[optB88-vdW//rev-vdW-DF2] CH3CNHC/Ru(0001) (remark: the same calculation in rev-vdW-DF2 missed its lab check): E_form (ref. CH4(g), NH3(g), H2(g)) = 3.01 eV